According to DFT (r2SCAN), Sc2RuPd (Fm-3m) has a r2SCAN square-wire resistivity ρ (w = 8 nm, T = 300 K) of 22.5 μΩ cm.
According to DFT (r2SCAN), SrCdSbH (P3m1) has a maximum thickness-extensional electromechanical coupling coefficient k_t² of 5.3 %, a maximum longitudinal piezoelectric charge constant of 14.9 pC/N, a piezoelectric coefficient e33 along the direction of its maximum of 0.64 C m⁻², a highest e31,f of a substrate-clamped film of 0.43 C m⁻², a maximum longitudinal piezoelectric voltage coefficient of 93.3 mV m/N and a largest ratio of the squared effective piezoelectric coefficient e31,f to the absolute permittivity of 1.0 GPa.
At the phonons alone in r2SCAN, at 300 K level, Li2ZnGe (P6_3/mmc) shows a r2SCAN electron mean free path at 300 K of 18.9 nm.
According to DFT (r2SCAN), BeAl2SnAs4 (I-4) has a ρ_calc of 4.42 g/cm^3, a formation energy with respect to competing phases of 7 meV/atom and a cohesive energy of 3.65 eV/atom.